Calculated properties

HSE06 predicts that the Li_Hf defect in m-hafnium(IV) oxide (M_tot = 1 μ_B at q = 0, M_tot = 0 μ_B at q = -1) (remark: such barriers missed their lab check, and real ones can be far lower) has a classical electron-capture energy barrier from the crossing of the configuration-coordinate curves, initial charge 0 of 1.27 eV. HSE06 gives the Vac_Si defect in beta-trisilicon tetranitride in P6_3/m (M_tot = 2 μ_B at q = 0, M_tot = 1 μ_B at q = -1) (remark: a real capture probably passes through an excited state; from an extrapolated curve; such barriers missed their lab check, and real ones can be far lower) a classical hole capture barrier at charge -1 from the configuration coordinate diagram of 0.07 eV. HSE06 predicts that the Vac_Si–Se_Si pair in elemental silicon (M_tot = 2 μ_B at q = 0, M_tot = 1 μ_B at q = -1) (remark: the spin is unsure; from an extrapolated curve; such barriers missed their lab check, and real ones can be far lower) has a classical hole capture barrier at charge -1 from the configuration coordinate diagram of 1.67 eV.